Task: estimate the r2SCAN meta-GGA result for the (11-20) surface of AuGa (P63/mmc) (9.6 Å film).
Answer: density of states within about 0.2 eV of the Fermi level 0.399 states/eV per atom

Task: estimate the SevenNet-l3i5 (machine-learned potential) result for L12 Ni$_{3}$Ge.
Answer: volume 11.3 Å³ per atom